{"compound": "InGaZnO4", "space_group": "P2/m", "system": "vacancy of Ga, Ga and Zn ordered in rows, charge -3, atom: Zn with 5 O at 1.96 to 2.09 Å, 3.0 Å from the defect", "method": "PBEsol ΔSCF on r2SCAN geometries", "remark": "such values missed their lab check, which had only other elements", "core-level Zn 2p binding-energy shift (relative to the perfect crystal) [eV]": -1.27}